First-principles data

DFT (PBEsol) predicts that LaTiSi₂ (space group Pmn2₁) (+0.5% biaxial strain parallel to (001)) has an electronic density of states near the Fermi level (within about 0.2 eV) of 0.663 states/eV per atom, an elastic strain energy of 0.696 meV per atom and an avg. in-plane stress (+ = tension) of 1.094 GPa. DFT (r2SCAN) gives NiFe₃O₆ (space group R3) an electronic density of states near the Fermi level (within about 0.2 eV) of 0.367 states/eV per atom, a spin polarisation near the Fermi level of 14.32 % and a highest spin magnetic moment among all atomic sites of 3.574 μB. DFT (r2SCAN) gives CuCoS₂ (space group R3̄m) an electronic density of states near the Fermi level (within about 0.2 eV) of 0.304 states/eV per atom and a mean Fermi velocity ⟨vF⟩ of 3.516 10⁵ m/s. DFT (r2SCAN) predicts that C40 niobium disilicide (space group P6₄22) (-3.6% (0001) biaxial strain, out-of-plane dimension fixed) has an electronic density of states near the Fermi level (within about 0.2 eV) of 0.390 states/eV per atom, an elastic strain energy of 59.42 meV per atom and an avg. in-plane stress (+ = tension) of -19.44 GPa.